[HSE06 on r2SCAN geometries] amorphous InGaZnO4 (cooled at 270 K/ps), In atom (bonded to 5 O; 3.73 Å from the defect) at an O vacancy holding two H (charge +2; as one H on metal and a hydroxyl; the missing O was bonded to 2 In and 1 Ga; nearest metals Ga at 1.8 Å, In at 2.4 Å, Zn at 2.9 Å, In at 3.0 Å and In at 3.7 Å) (remark: such values missed their lab check, which had only other elements; a learned potential made the glass): ¹¹⁵In quadrupolar coupling constant C_Q = 268 MHz